First-principles data

| Formula | Symmetry | Functional | Result |
|---|---|---|---|
| BaMnCuAs2 | I-4m2 | r2SCAN | ρ 6.09 g/cc; E_coh 3.78 eV per atom; density of states at the Fermi level 0.253 per eV per atom |
| Li5Pt3 | R-3m | r2SCAN | ρ 9.71 g/cc; formation energy with respect to competing phases 48 meV/atom; E_coh 3.65 eV per atom; density of states at the Fermi level 0.23 per eV per atom |